When LaSiP<sub>3</sub>(102) surface (P2<sub>1</sub>/c) (terminated by 0.5 P (out of SiP), with La, P, SiP<sub>0.5</sub> (out of SiP) and P beneath) is calculated with r2SCAN, the surface relaxation Δz of the outer P atoms (relative to the slab center, outward positive) is -0.44 Å.
When CuPdBa<sub>6</sub>(10-10) surface (P-31c) (terminated by half a layer of Ba<sub>4</sub>Pd<sub>2</sub>, with Ba<sub>4</sub>Cu beneath) is calculated with r2SCAN, the surface relaxation Δz of the outer Pd atoms (relative to the slab center, outward positive) is -2.63 Å.
We ran r2SCAN on AuMn<sub>3</sub>N(111) surface (Pm-3m) (terminated by half a layer of N, with Mn<sub>3</sub>Au beneath) and found that its surface relaxation Δz of the outer N atoms (relative to the slab center, outward positive) is -0.22 Å.
When CoHfSi(001) surface (Pnma) (Co-terminated, with Si beneath) is calculated with r2SCAN, the surface relaxation Δz of the outer Co atoms (relative to the slab center, outward positive) is -0.12 Å.